Computed values

## hydroxylated α-Al2O3(0001) (15.3 bridging OH/nm²), surface O atom (bonded to 2 Al, and to Al of the adsorbate; level with the adsorbate-free surface's top heavy atom; one of 2 alike) beside the adsorbed product of the step (O)2AlMe* + H2O → (O)2Al(OH)* + CH4 (earlier: AlMe3 monomer binds at O-H and loses Me as CH4, then the grafted group loses Me as CH4 to another O-H), adsorption density 0.73 nm⁻²
r²SCAN+rVV10 results
remark: the product may have lower forms
d_min(O–Al): 1.79 Å
longest O–Al bond: 1.89 Å
bond length between surface O and adsorbate Al: 1.72 Å